Computed values

K2TiTeO6 (R3) | GGA-PBE | E_form: -1.9 eV per atom
CS3Cl4 (P-1) | r²SCAN+rVV10 | E_form: -0.1 eV per atom